With DFT-r2SCAN, we obtain for BaAlInO4 in P63 (remark: doubtful: the cell and its end members may not have kept one structure) a mixing energy relative to BaAl2O4 and BaIn2O4 in the P6322 structure of -1.104 meV per atom.

Calculations on In3AlBa2O8 in P3 with PBEsol+D3(BJ) (remark: doubtful: the cell and its end members may not have kept one structure) yield a mixing energy relative to BaAl2O4 and BaIn2O4 in the P6322 structure of 15.28 meV per atom.

With MACE-MPA-0 (machine-learned potential), we obtain for Ba2Al3InO8 in P3 (remark: doubtful: the cell and its end members may not have kept one structure) a mixing energy relative to BaAl2O4 and BaIn2O4 in the P6322 structure of 6.144 meV per atom.